We ran r2SCAN+D3(BJ)-ATM on RuSrP2O8 (C2/m) and found that its largest spin moment on one atom is 1.246 μB.

We ran DFT-PBEsol on a neutral Co-on-Y antisite in Y2Co2Zn (P4/mbm) (30-atom cell) and found that its mean outward shift of the defect site's first shell of neighbours is -0.137 Å and its largest shift of a host atom is 0.511 Å.

When the point defect O_F (site 2 of 2) in VLiF6 (C2/m) (O doping level: 16.7%) is calculated with AM05, the calculated widest gap near the Fermi level is 1.413 eV and the calculated gap between filled and empty levels is 0.924 eV.

When S substituting for Te in Sn3Te (P4/mmm) (1 in 8) is calculated with r2SCAN+D3(BJ), the density of states within about 0.4 eV of the Fermi level is 0.393 states/eV per atom.